{"formula": "O interstitial in the interfacial region of amorphous Al2O3 on the (-201) surface of β-Ga2O3", "case": "0.7 Å into the β-Ga2O3 from interface 1, bonded to 1 Al + 1 Ga + 1 O at charge +1, bonded to 3 Al at charge -2", "xc": "HISS", "remark": "one site in one model; the defect moves or rebonds away from this site; its depth differs with its charge; the same calculation in HSE06 missed its lab check", "E(0/-2) − EV(β-Ga2O3) [eV]": 3.81}
{"formula": "C on O's site near the interface of amorphous SiO2 on β-Ga2O3(-201)", "case": "depth 3.2 Å in β-Ga2O3 (from interface 1)", "xc": "HSE06 hybrid DFT", "remark": "one site in one model; includes a wider rearrangement of the stack; an unsure charge correction; its depth differs with its charge; this method missed its lab check", "E(+6/+4) − EV(β-Ga2O3) [eV]": 2.07}